Calculated properties

monoclinic Gd1 I5 Zn1 (space group C2/c)
functional: r2SCAN meta-GGA
volume: 45.1 Å³/atom

orthorhombic Ra2 S4 Si1 (space group Pnma)
functional: r²SCANh
theoretical band gap: 4.26 eV

orthorhombic As1 Be1 Ga1 Te1 (space group Pmn2<sub>1</sub>)
functional: r2SCAN meta-GGA
formation energy: -0.45 eV/atom

hexagonal Au1 Ge1 Sm1 (space group P6<sub>3</sub>mc)
functional: DFT (PBE)
volume: 22.2 Å³/atom